Relaxed structures from a DFT study of the reaction O-H* + InMe2(dmp) → O-InMe(dmp)* + CH4 (first ligand exchange; dmp = 3-dimethylaminopropyl) on hydroxylated wurtzite ZnO(0001), with 5.6 bridging OH per nm²

They can include metastable forms and reference structures, such as a clean host or a free molecule. Learned potentials proposed many of the starting structures, and made any amorphous part.

A slab (C7H30InNO54Zn48), relaxed in r2SCAN+rVV10 with the first 54 atoms held:
141
Lattice="11.174 0 0 -5.587 9.677 0 0 0 30" pbc="T T F"
H 0.863 1.576 6
H 6.45 1.576 6
H 0.863 4.802 6
H 6.45 4.801 6
H 0.863 8.027 6
H 6.45 8.027 6
O 0.86 1.577 6.964
O 6.447 1.577 6.964
O 3.672 3.197 6.997
O 9.259 3.197 6.997
O 0.86 4.803 6.964
O 6.447 4.803 6.964
O -1.915 6.423 6.997
O 3.672 6.423 6.997
O 0.86 8.028 6.964
O 6.447 8.029 6.964
O -1.915 9.648 6.997
O 3.672 9.649 6.997
Zn 4.475 1.585 7.592
Zn 10.062 1.585 7.592
Zn 1.898 3.19 7.625
Zn 7.486 3.19 7.625
Zn -1.112 4.81 7.592
Zn 4.475 4.81 7.592
Zn -3.689 6.416 7.625
Zn 1.899 6.416 7.625
Zn -1.112 8.036 7.592
Zn 4.475 8.036 7.592
Zn -3.689 9.642 7.625
Zn 1.898 9.642 7.625
O 4.606 1.587 9.586
O 10.193 1.587 9.586
O 1.751 3.179 9.559
O 7.339 3.179 9.559
O -0.981 4.812 9.586
O 4.606 4.812 9.586
O 1.752 6.405 9.559
O 7.339 6.405 9.559
O -0.981 8.038 9.586
O 4.606 8.038 9.586
O -3.836 9.63 9.559
O 1.751 9.63 9.559
Zn 3.638 3.2 10.166
Zn 9.225 3.2 10.166
Zn -1.949 6.425 10.166
Zn 3.638 6.425 10.166
Zn -1.949 9.651 10.166
Zn 3.638 9.651 10.166
Zn 0.864 1.565 10.272
Zn 6.451 1.565 10.272
Zn 0.864 4.791 10.272
Zn 6.451 4.79 10.272
Zn 0.864 8.016 10.272
Zn 6.451 8.016 10.272
O 3.593 3.2 12.122
O -1.996 6.409 12.131
O 3.588 6.431 12.122
O -2.015 9.63 12.125
O 3.586 9.65 12.135
O 6.454 1.54 12.216
O 0.894 1.573 12.232
O 9.176 3.195 12.166
O 0.893 4.803 12.229
O 6.457 4.834 12.216
O 0.887 8.026 12.23
O 6.478 8.025 12.232
Zn 4.534 1.569 12.675
Zn 10.168 1.555 12.689
Zn -1.003 4.831 12.696
Zn 4.543 4.819 12.695
Zn -1.028 8.031 12.687
Zn 4.564 8.032 12.694
Zn 7.29 3.187 12.853
Zn 1.795 3.19 12.957
Zn 1.794 6.42 12.955
Zn 7.381 6.423 12.974
Zn -3.807 9.633 12.973
Zn 1.785 9.626 12.974
O 4.506 1.568 14.592
O 4.538 4.823 14.618
O -1.051 8.012 14.608
O 4.549 8.052 14.616
O 10.147 1.603 14.652
O -1.017 4.781 14.665
O 1.832 3.197 14.937
O 7.291 3.185 14.857
Zn 9.172 3.195 14.91
O 1.835 6.423 14.942
O 7.428 6.4 14.97
O -3.8 9.634 14.978
O 1.807 9.641 14.978
Zn 3.74 3.197 15.314
Zn 3.736 6.436 15.344
Zn -1.88 9.625 15.325
Zn -1.843 6.415 15.383
Zn 3.716 9.645 15.363
Zn 0.722 1.589 15.613
Zn 6.234 1.555 15.561
Zn 0.745 4.809 15.607
Zn 6.269 4.82 15.57
Zn 0.687 8 15.572
Zn 6.277 8.032 15.595
O 5.354 3.171 16.679
O -0.24 6.402 16.695
O 5.347 6.457 16.688
O -0.32 9.642 16.675
O 5.239 9.668 16.727
O 0.21 3.172 16.971
H -0.672 3.178 17.36
H 3.328 1.465 17.476
H 4.993 0.068 17.592
H 5.193 3.12 17.625
H 2.194 5.612 17.599
H 5.199 6.443 17.637
H -0.067 6.512 17.643
H 10.713 0.014 17.681
H 3.661 4.655 17.758
H 2.793 7.917 18.032
H 1.996 0.476 18.109
H 1.425 9.035 18.076
C 2.664 1.312 18.332
C 2.763 4.979 18.292
In 1.566 3.177 18.738
C 2.037 8.366 18.683
H 3.287 1.033 19.188
H 3.901 6.569 19.285
N 1.196 7.333 19.272
H -0.558 8.482 19.282
C 3.149 5.799 19.521
H 2.559 8.966 19.45
C 0.076 7.932 19.981
H -0.661 4.013 20.147
C 1.963 6.483 20.186
H -0.542 2.25 20.273
C 0.031 3.18 20.295
H 3.623 5.167 20.28
H -0.527 7.146 20.438
H 1.275 5.725 20.575
H 0.401 8.624 20.777
H 2.32 7.079 21.047
H 0.463 3.279 21.293

A slab (C7H30InNO54Zn48), relaxed in r2SCAN+rVV10 with the first 54 atoms held:
141
Lattice="11.174 0 0 -5.587 9.677 0 0 0 30" pbc="T T F"
H 0.863 1.576 6
H 6.45 1.576 6
H 0.863 4.802 6
H 6.45 4.801 6
H 0.863 8.027 6
H 6.45 8.027 6
O 0.86 1.577 6.964
O 6.447 1.577 6.964
O 3.672 3.197 6.997
O 9.259 3.197 6.997
O 0.86 4.803 6.964
O 6.447 4.803 6.964
O -1.915 6.423 6.997
O 3.672 6.423 6.997
O 0.86 8.028 6.964
O 6.447 8.029 6.964
O -1.915 9.648 6.997
O 3.672 9.649 6.997
Zn 4.475 1.585 7.592
Zn 10.062 1.585 7.592
Zn 1.898 3.19 7.625
Zn 7.486 3.19 7.625
Zn -1.112 4.81 7.592
Zn 4.475 4.81 7.592
Zn -3.689 6.416 7.625
Zn 1.899 6.416 7.625
Zn -1.112 8.036 7.592
Zn 4.475 8.036 7.592
Zn -3.689 9.642 7.625
Zn 1.898 9.642 7.625
O 4.606 1.587 9.586
O 10.193 1.587 9.586
O 1.751 3.179 9.559
O 7.339 3.179 9.559
O -0.981 4.812 9.586
O 4.606 4.812 9.586
O 1.752 6.405 9.559
O 7.339 6.405 9.559
O -0.981 8.038 9.586
O 4.606 8.038 9.586
O -3.836 9.63 9.559
O 1.751 9.63 9.559
Zn 3.638 3.2 10.166
Zn 9.225 3.2 10.166
Zn -1.949 6.425 10.166
Zn 3.638 6.425 10.166
Zn -1.949 9.651 10.166
Zn 3.638 9.651 10.166
Zn 0.864 1.565 10.272
Zn 6.451 1.565 10.272
Zn 0.864 4.791 10.272
Zn 6.451 4.79 10.272
Zn 0.864 8.016 10.272
Zn 6.451 8.016 10.272
O 3.573 3.179 12.128
O 9.18 3.202 12.132
O 3.603 6.419 12.122
O -1.995 9.634 12.131
O 3.573 9.657 12.128
O 0.889 1.577 12.231
O 6.476 1.574 12.231
O 0.896 4.795 12.228
O 6.452 4.77 12.216
O -2.003 6.418 12.165
O 0.896 8.032 12.229
O 6.452 8.058 12.216
Zn 4.56 1.579 12.687
Zn 10.148 1.579 12.69
Zn -1.001 4.785 12.69
Zn 4.536 4.789 12.69
Zn 4.538 8.047 12.692
Zn -1.002 8.052 12.69
Zn 1.798 6.414 12.942
Zn 7.287 6.414 12.858
Zn 1.782 3.183 12.979
Zn 7.377 3.179 12.962
Zn -3.797 9.649 12.963
Zn 1.782 9.644 12.979
O 4.542 1.552 14.61
O 10.13 1.599 14.612
O 4.521 4.773 14.613
O 4.523 8.056 14.616
O -1.009 4.839 14.653
O -1.011 7.993 14.652
Zn -2.006 6.416 14.914
O 1.851 6.416 14.908
O 7.285 6.416 14.868
O 1.796 3.181 14.986
O 7.417 3.208 14.955
O -3.757 9.625 14.956
O 1.796 9.65 14.984
Zn 3.717 3.159 15.336
Zn 3.744 6.415 15.311
Zn 3.718 9.67 15.342
Zn 9.318 3.205 15.353
Zn -1.857 9.625 15.358
Zn 0.687 1.584 15.59
Zn 6.275 1.573 15.582
Zn 0.738 4.83 15.631
Zn 6.253 4.776 15.566
Zn 0.739 7.999 15.62
Zn 6.255 8.055 15.565
O 10.938 0.013 16.683
O 5.339 3.14 16.677
O -0.342 3.226 16.723
O 5.324 6.409 16.684
O -0.343 9.605 16.725
O 0.299 6.413 16.971
H 3.001 4.597 17.374
H -0.574 6.409 17.379
H 10.743 0.017 17.624
H 5.2 3.124 17.627
H 5.111 6.408 17.621
H 3.52 8.171 17.631
H -0.47 3.246 17.675
H -0.459 9.576 17.678
H 1.987 9.053 17.78
C 2.678 8.38 18.298
H 1.835 3.802 18.416
C 2.614 4.572 18.402
In 1.661 6.517 18.876
H 4.675 4.686 19.065
H 3.067 8.916 19.169
H 3.942 3.131 19.392
C 3.735 4.212 19.374
H -0.958 7.042 19.623
H 4.921 6.643 19.835
C -0.105 6.641 20.179
H -0.399 5.663 20.57
C 3.422 4.616 20.811
C 4.503 6.782 20.832
N 3.242 6.064 20.965
H 0.065 7.304 21.029
H 4.331 7.848 20.975
H 2.482 4.144 21.11
H 4.206 4.257 21.5
H 5.247 6.441 21.571
H 1.675 5.861 22.335
C 2.633 6.373 22.252
H 2.456 7.446 22.326
H 3.275 6.066 23.093

A slab (C7H30InNO54Zn48), relaxed in r2SCAN+rVV10 with the first 54 atoms held:
141
Lattice="11.174 0 0 -5.587 9.677 0 0 0 30" pbc="T T F"
H 0.863 1.576 6
H 6.45 1.576 6
H 0.863 4.802 6
H 6.45 4.801 6
H 0.863 8.027 6
H 6.45 8.027 6
O 0.86 1.577 6.964
O 6.447 1.577 6.964
O 3.672 3.197 6.997
O 9.259 3.197 6.997
O 0.86 4.803 6.964
O 6.447 4.803 6.964
O -1.915 6.423 6.997
O 3.672 6.423 6.997
O 0.86 8.028 6.964
O 6.447 8.029 6.964
O -1.915 9.648 6.997
O 3.672 9.649 6.997
Zn 4.475 1.585 7.592
Zn 10.062 1.585 7.592
Zn 1.898 3.19 7.625
Zn 7.486 3.19 7.625
Zn -1.112 4.81 7.592
Zn 4.475 4.81 7.592
Zn -3.689 6.416 7.625
Zn 1.899 6.416 7.625
Zn -1.112 8.036 7.592
Zn 4.475 8.036 7.592
Zn -3.689 9.642 7.625
Zn 1.898 9.642 7.625
O 4.606 1.587 9.586
O 10.193 1.587 9.586
O 1.751 3.179 9.559
O 7.339 3.179 9.559
O -0.981 4.812 9.586
O 4.606 4.812 9.586
O 1.752 6.405 9.559
O 7.339 6.405 9.559
O -0.981 8.038 9.586
O 4.606 8.038 9.586
O -3.836 9.63 9.559
O 1.751 9.63 9.559
Zn 3.638 3.2 10.166
Zn 9.225 3.2 10.166
Zn -1.949 6.425 10.166
Zn 3.638 6.425 10.166
Zn -1.949 9.651 10.166
Zn 3.638 9.651 10.166
Zn 0.864 1.565 10.272
Zn 6.451 1.565 10.272
Zn 0.864 4.791 10.272
Zn 6.451 4.79 10.272
Zn 0.864 8.016 10.272
Zn 6.451 8.016 10.272
O 3.603 3.186 12.124
O 9.17 3.202 12.126
O -2.015 6.421 12.121
O 3.572 6.425 12.137
O -2.003 9.639 12.127
O 3.597 9.648 12.125
O 0.886 1.556 12.224
O 6.477 1.585 12.225
O 0.894 4.799 12.244
O 6.465 4.799 12.229
O 0.883 8.03 12.237
O 6.467 8.022 12.227
Zn 4.565 1.566 12.687
Zn 10.144 1.592 12.68
Zn -1.04 4.819 12.674
Zn 4.554 4.813 12.688
Zn -1.04 8.024 12.69
Zn 4.56 8.033 12.7
Zn 1.798 3.158 12.909
Zn 1.792 9.655 12.932
Zn 7.369 3.196 12.963
Zn 1.776 6.425 12.961
Zn 7.359 6.412 12.962
Zn -3.803 9.621 12.965
O 4.547 1.547 14.612
O 10.129 1.63 14.605
O -1.037 4.844 14.6
O 4.492 4.815 14.615
O -1.058 8 14.613
O 4.52 8.043 14.626
O 1.827 3.125 14.92
O 1.823 9.674 14.926
O 7.392 3.207 14.965
O 1.743 6.424 15.028
O 7.346 6.403 14.951
O -3.783 9.617 14.963
Zn 9.313 0.005 15.307
Zn -1.869 3.236 15.324
Zn 3.742 3.166 15.305
Zn 3.692 6.436 15.344
Zn -1.871 9.615 15.34
Zn 0.747 4.721 15.378
Zn -1.928 6.424 15.372
Zn 0.687 1.553 15.549
Zn 0.684 8.09 15.508
Zn 6.281 1.582 15.576
Zn 6.239 4.809 15.578
Zn 6.257 8.027 15.623
O 10.855 0.045 16.683
O 5.296 3.182 16.688
O -0.29 3.34 16.695
O 5.231 6.418 16.707
O -0.256 9.59 16.663
O -0.738 6.44 16.975
H -0.612 5.507 17.204
H -3.587 7.26 17.493
H 10.73 0.094 17.634
H 5.171 3.179 17.64
H -0.318 9.455 17.615
H -0.387 3.312 17.654
H 5.132 6.465 17.662
H -3.144 8.944 17.828
C -3.284 7.955 18.285
H 1.188 8.166 18.861
H -2.026 4.452 19.15
In -1.382 7.161 19.086
H 5.912 8.534 19.063
C -4.339 8.025 19.381
H -0.307 4.665 19.535
C 0.39 8.37 19.58
H 0.236 9.453 19.619
C -1.315 5.051 19.728
H 6.524 7.013 19.668
H 2.146 0.059 20.293
H 0.752 8.068 20.566
C -3.818 8.759 20.612
H -1.525 4.885 20.785
N -2.705 8.05 21.256
H -4.624 8.943 21.342
H 7.452 6.218 21.431
H 4.07 0.082 21.475
C -3.185 6.93 22.056
C -1.921 8.953 22.088
H -2.336 6.411 22.5
H -1.085 8.41 22.531
H -3.854 7.269 22.864
H -2.523 9.391 22.9

A slab (C7H30InNO54Zn48), relaxed in r2SCAN+rVV10 with the first 54 atoms held:
141
Lattice="11.174 0 0 -5.587 9.677 0 0 0 30" pbc="T T F"
H 0.863 1.576 6
H 6.45 1.576 6
H 0.863 4.802 6
H 6.45 4.802 6
H 0.863 8.027 6
H 6.45 8.027 6
O 0.86 1.577 6.964
O 6.447 1.577 6.964
O 3.672 3.197 6.997
O 9.259 3.197 6.997
O 0.86 4.803 6.964
O 6.447 4.803 6.964
O -1.915 6.423 6.997
O 3.672 6.423 6.997
O 0.86 8.028 6.964
O 6.447 8.029 6.964
O -1.915 9.648 6.997
O 3.672 9.648 6.997
Zn 4.475 1.585 7.592
Zn 10.062 1.585 7.592
Zn 1.898 3.19 7.626
Zn 7.486 3.19 7.626
Zn -1.112 4.81 7.592
Zn 4.475 4.81 7.592
Zn -3.688 6.416 7.626
Zn 1.898 6.416 7.626
Zn -1.112 8.036 7.592
Zn 4.475 8.036 7.592
Zn -3.688 9.642 7.626
Zn 1.898 9.642 7.626
O 4.606 1.587 9.586
O 10.193 1.587 9.586
O 1.752 3.179 9.559
O 7.339 3.179 9.559
O -0.981 4.812 9.586
O 4.606 4.812 9.586
O 1.752 6.405 9.559
O 7.339 6.405 9.559
O -0.981 8.038 9.586
O 4.606 8.038 9.586
O -3.836 9.63 9.559
O 1.752 9.63 9.559
Zn 3.638 3.2 10.166
Zn 9.225 3.2 10.166
Zn -1.949 6.425 10.166
Zn 3.638 6.425 10.166
Zn -1.949 9.651 10.166
Zn 3.638 9.651 10.166
Zn 0.864 1.565 10.272
Zn 6.451 1.565 10.272
Zn 0.864 4.791 10.272
Zn 6.451 4.79 10.272
Zn 0.864 8.016 10.272
Zn 6.451 8.016 10.272
O 3.581 3.192 12.127
O 9.184 3.195 12.126
O -1.996 6.433 12.131
O 3.603 6.415 12.122
O -2.008 9.645 12.121
O 3.57 9.641 12.134
O 0.872 1.574 12.229
O 6.476 1.578 12.237
O 0.886 4.783 12.223
O 6.48 4.814 12.226
O 0.888 8.018 12.24
O 6.464 8.025 12.228
Zn 4.55 1.576 12.677
Zn 10.136 1.572 12.699
Zn -1.027 4.815 12.68
Zn 4.564 4.798 12.68
Zn -1.034 8.047 12.7
Zn 4.554 8.037 12.697
Zn 7.381 3.206 12.927
Zn 1.799 6.387 12.915
Zn -3.812 9.64 12.947
Zn 1.779 3.175 12.961
Zn 7.376 6.427 12.961
Zn 1.774 9.637 12.961
O 4.537 1.572 14.601
O 10.074 1.562 14.627
O -1.047 4.832 14.605
O 4.553 4.78 14.607
O 4.504 8.032 14.626
O -1.031 8.089 14.632
O 7.404 3.231 14.935
O 1.838 6.343 14.911
O -3.82 9.641 14.93
O 1.795 3.162 14.966
O 7.405 6.442 14.963
O 1.73 9.635 15.008
Zn 3.71 3.182 15.309
Zn 9.317 3.215 15.31
Zn 3.738 6.392 15.323
Zn -1.853 6.455 15.324
Zn 6.294 1.64 15.447
Zn 0.743 7.927 15.448
Zn 3.684 9.627 15.375
Zn -1.926 9.655 15.375
Zn 0.654 1.558 15.577
Zn 0.682 4.778 15.574
Zn 6.284 4.821 15.561
Zn 6.258 8.04 15.574
O -0.246 6.471 16.646
O 5.294 3.121 16.702
O -0.307 3.211 16.692
O 5.304 6.381 16.693
O 5.3 9.642 16.701
O 4.73 0.18 17.035
H 4.636 1.116 17.26
H 2.027 7.794 17.523
H 2.324 9.538 17.503
H -0.439 3.246 17.644
H 5.195 6.362 17.648
H -0.386 6.617 17.589
H 5.267 3.178 17.663
H 5.176 9.627 17.654
C 2.075 8.694 18.156
H -2.204 7.603 18.643
H 4.048 8.01 18.82
In 0.067 9.12 19.027
C 3.149 8.498 19.223
C -1.443 7.57 19.427
H 4.435 1.885 19.476
H -1.068 6.544 19.499
H 6.187 2.12 19.643
H 3.485 9.47 19.601
C 5.354 1.452 19.884
H 2.294 6.692 19.993
C 2.658 7.647 20.389
H -1.937 7.791 20.377
H 5.245 1.441 20.971
H 3.483 7.418 21.087
N 1.543 8.269 21.11
H 7.97 0.515 21.255
H 0.514 6.465 21.368
C 1.988 9.41 21.9
C 0.876 7.299 21.967
H 6.728 0.148 22.444
H 0.021 7.768 22.455
H 2.765 9.12 22.627
H 1.551 6.908 22.747

A slab (C6H26InNO54Zn48), relaxed in r2SCAN+rVV10 with the first 54 atoms held:
136
Lattice="11.174 0 0 -5.587 9.677 0 0 0 30" pbc="T T F"
H 0.863 1.576 6
H 6.45 1.576 6
H 0.863 4.802 6
H 6.45 4.801 6
H 0.863 8.027 6
H 6.45 8.027 6
O 0.86 1.577 6.964
O 6.447 1.577 6.964
O 3.672 3.197 6.997
O 9.259 3.197 6.997
O 0.86 4.803 6.964
O 6.447 4.803 6.964
O -1.915 6.423 6.997
O 3.672 6.423 6.997
O 0.86 8.028 6.964
O 6.447 8.029 6.964
O -1.915 9.648 6.997
O 3.672 9.649 6.997
Zn 4.475 1.585 7.592
Zn 10.062 1.585 7.592
Zn 1.898 3.19 7.625
Zn 7.486 3.19 7.625
Zn -1.112 4.81 7.592
Zn 4.475 4.81 7.592
Zn -3.689 6.416 7.625
Zn 1.899 6.416 7.625
Zn -1.112 8.036 7.592
Zn 4.475 8.036 7.592
Zn -3.689 9.642 7.625
Zn 1.898 9.642 7.625
O 4.606 1.587 9.586
O 10.193 1.587 9.586
O 1.751 3.179 9.559
O 7.339 3.179 9.559
O -0.981 4.812 9.586
O 4.606 4.812 9.586
O 1.752 6.405 9.559
O 7.339 6.405 9.559
O -0.981 8.038 9.586
O 4.606 8.038 9.586
O -3.836 9.63 9.559
O 1.751 9.63 9.559
Zn 3.638 3.2 10.166
Zn 9.225 3.2 10.166
Zn -1.949 6.425 10.166
Zn 3.638 6.425 10.166
Zn -1.949 9.651 10.166
Zn 3.638 9.651 10.166
Zn 0.864 1.565 10.272
Zn 6.451 1.565 10.272
Zn 0.864 4.791 10.272
Zn 6.451 4.79 10.272
Zn 0.864 8.016 10.272
Zn 6.451 8.016 10.272
O 3.583 3.184 12.133
O 9.166 3.207 12.133
O -2.03 6.423 12.107
O 3.563 6.418 12.142
O -1.973 9.636 12.116
O 3.628 9.676 12.129
O 0.894 1.549 12.244
O 6.475 1.599 12.221
O 6.445 4.776 12.227
O 0.908 8.036 12.238
O 6.451 8.019 12.215
O 0.888 4.793 12.253
Zn 4.568 1.575 12.695
Zn 10.152 1.622 12.717
Zn -1.049 4.829 12.679
Zn 4.542 4.805 12.706
Zn -1.027 8.009 12.667
Zn 4.546 8.03 12.693
Zn 7.401 0.003 12.9
Zn 1.789 3.164 12.938
Zn 7.338 6.398 12.925
Zn -3.768 9.591 12.92
Zn 7.369 3.194 12.996
Zn 1.768 6.416 12.976
O 4.539 1.553 14.616
O 4.448 4.8 14.636
O -1.065 4.918 14.595
O -1.014 7.943 14.578
O 4.481 8.039 14.618
O -0.992 1.722 14.664
O 7.484 0.072 14.884
O 7.267 6.391 14.888
O -3.696 9.522 14.913
O 1.78 3.106 14.994
O 7.391 3.208 14.995
O 1.714 6.427 15.066
Zn 9.376 0.049 15.302
Zn 3.718 3.146 15.336
Zn -2.016 6.461 15.345
Zn 0.797 1.408 15.405
Zn -1.869 3.318 15.383
Zn 0.69 4.73 15.44
Zn 3.676 6.432 15.361
Zn 0.758 8.19 15.397
Zn -1.776 9.574 15.359
Zn 6.259 1.546 15.631
Zn 6.22 4.791 15.576
Zn 6.235 7.988 15.584
O 10.964 0.024 16.636
O 5.272 3.146 16.709
O 5.247 6.411 16.707
O -0.201 9.482 16.654
O -0.529 3.894 16.879
O -1.569 6.582 17.254
H 2.592 8.039 17.446
H -0.196 3.259 17.519
H -1.191 5.713 17.47
H 10.599 0.043 17.551
H 5.146 3.119 17.662
H 5.15 6.452 17.662
In -0.685 8.268 18.316
H -3.184 9.296 18.387
H 9.053 2.144 18.513
H 1.119 6.303 18.462
C 2.5 7.962 18.539
H 7.594 0.367 18.557
C 1.187 7.291 18.931
H 3.347 7.342 18.862
N 9.598 0.208 19.12
C 2.64 9.358 19.131
C -2.445 9.186 19.187
C 9.583 1.649 19.331
H -0.565 2.021 19.361
H 3.363 0.494 19.601
H 1.171 7.124 20.012
H 4.863 8.171 19.99
H -2.872 8.558 19.969
C 4.838 9.25 20.14
H -5.313 9.621 20.066
H 2.253 9.357 20.168
H 9.096 1.926 20.281
H 4.457 9.451 21.155

A slab (C6H26InNO54Zn48), relaxed in r2SCAN+rVV10 with the first 54 atoms held:
136
Lattice="11.174 0 0 -5.587 9.677 0 0 0 30" pbc="T T F"
H 0.863 1.576 6
H 6.45 1.576 6
H 0.863 4.802 6
H 6.45 4.801 6
H 0.863 8.027 6
H 6.45 8.027 6
O 0.86 1.577 6.964
O 6.447 1.577 6.964
O 3.672 3.197 6.997
O 9.259 3.197 6.997
O 0.86 4.803 6.964
O 6.447 4.803 6.964
O -1.915 6.423 6.997
O 3.672 6.423 6.997
O 0.86 8.028 6.964
O 6.447 8.029 6.964
O -1.915 9.648 6.997
O 3.672 9.649 6.997
Zn 4.475 1.585 7.592
Zn 10.062 1.585 7.592
Zn 1.898 3.19 7.625
Zn 7.486 3.19 7.625
Zn -1.112 4.81 7.592
Zn 4.475 4.81 7.592
Zn -3.689 6.416 7.625
Zn 1.899 6.416 7.625
Zn -1.112 8.036 7.592
Zn 4.475 8.036 7.592
Zn -3.689 9.642 7.625
Zn 1.898 9.642 7.625
O 4.606 1.587 9.586
O 10.193 1.587 9.586
O 1.751 3.179 9.559
O 7.339 3.179 9.559
O -0.981 4.812 9.586
O 4.606 4.812 9.586
O 1.752 6.405 9.559
O 7.339 6.405 9.559
O -0.981 8.038 9.586
O 4.606 8.038 9.586
O -3.836 9.63 9.559
O 1.751 9.63 9.559
Zn 3.638 3.2 10.166
Zn 9.225 3.2 10.166
Zn -1.949 6.425 10.166
Zn 3.638 6.425 10.166
Zn -1.949 9.651 10.166
Zn 3.638 9.651 10.166
Zn 0.864 1.565 10.272
Zn 6.451 1.565 10.272
Zn 0.864 4.791 10.272
Zn 6.451 4.79 10.272
Zn 0.864 8.016 10.272
Zn 6.451 8.016 10.272
O 3.587 3.189 12.129
O 9.166 3.202 12.136
O -2.029 6.418 12.106
O 3.566 6.426 12.146
O -1.968 9.636 12.112
O 3.624 9.674 12.13
O 0.887 1.55 12.243
O 6.482 1.598 12.221
O 6.448 4.772 12.229
O 0.91 8.039 12.238
O 6.443 8.01 12.216
O 0.886 4.8 12.251
Zn 4.573 1.577 12.684
Zn 10.144 1.615 12.731
Zn -1.051 4.824 12.684
Zn 4.545 4.812 12.703
Zn -1.024 8.005 12.662
Zn 4.541 8.04 12.717
Zn 7.403 0.002 12.914
Zn 1.79 3.167 12.92
Zn 7.341 6.393 12.924
Zn -3.769 9.586 12.895
Zn 7.372 3.191 13.007
Zn 1.769 6.421 12.976
O 4.54 1.558 14.602
O 4.45 4.815 14.633
O -1.066 4.894 14.6
O -1.023 7.928 14.569
O 4.479 8.07 14.647
O 10.179 1.702 14.681
O 7.473 0.065 14.899
O 7.277 6.382 14.892
O -3.696 9.514 14.88
O 1.788 3.107 14.968
O 7.39 3.204 15.01
O 1.716 6.433 15.066
Zn 3.72 3.153 15.318
Zn -1.786 9.574 15.335
Zn 9.355 0.064 15.379
Zn 0.818 1.41 15.361
Zn -1.862 3.3 15.409
Zn 0.704 4.734 15.427
Zn -2.004 6.442 15.35
Zn 3.677 6.446 15.367
Zn 0.738 8.187 15.408
Zn 6.249 1.537 15.629
Zn 6.217 4.787 15.577
Zn 6.251 7.978 15.565
O 11.027 0.024 16.638
O -0.252 9.483 16.637
O 5.244 3.147 16.709
O 5.249 6.415 16.714
O -0.462 3.876 16.876
O -1.487 6.543 17.245
H -0.09 3.22 17.473
H -1.081 5.687 17.46
H 2.364 8.575 17.529
H 10.885 0.11 17.585
H 5.079 3.132 17.656
H 5.157 6.447 17.67
H 7.359 2.833 17.95
H -3.377 9.133 18.032
In -0.814 8.31 18.316
H 6.688 0.721 18.466
H 8.952 3.408 18.458
N 8.656 1.337 18.642
C 2.265 8.627 18.624
C 8.151 2.705 18.691
H 1.306 6.684 18.761
C -2.726 9.138 18.912
C 7.59 0.401 18.998
H 3.232 8.297 19.03
C 1.142 7.709 19.106
H -0.583 1.878 19.249
H 2.963 0.489 19.263
H 10.163 0.188 19.566
C 9.782 1.211 19.555
H 7.742 2.958 19.686
H -3.2 8.542 19.694
H 7.37 0.464 20.084
H 1.125 7.676 20.199
H 9.504 1.472 20.593
